When ZrRh [Cmcm] is calculated with DFT (r2SCAN), the imaginary part of the interband dielectric function at 0.5 eV is 66, the imaginary part of the interband dielectric function at 0.75 eV is 35, the imaginary part of the interband dielectric function at 1 eV is 23, the imaginary part of the interband dielectric function at 1.25 eV is 20, the imaginary part of the interband dielectric function at 1.5 eV is 20 and the imaginary part of the interband dielectric function at 2 eV is 22. We ran DFT (r2SCAN) on RhPt3Sn4 [#10] and found that its imaginary part of the interband dielectric function at 0.5 eV is 17, its imaginary part of the interband dielectric function at 0.75 eV is 11, its imaginary part of the interband dielectric function at 1 eV is 13, its imaginary part of the interband dielectric function at 1.25 eV is 21, its imaginary part of the interband dielectric function at 1.5 eV is 20 and its imaginary part of the interband dielectric function at 2 eV is 9.1.